Calculated properties

r2SCAN predicts that Y2TiRh3 in P4/mmm (on the lattice of Sc2TiRh3) has an out-of-plane (c-axis) ρλ product of 8.963 10⁻¹⁶ Ω m².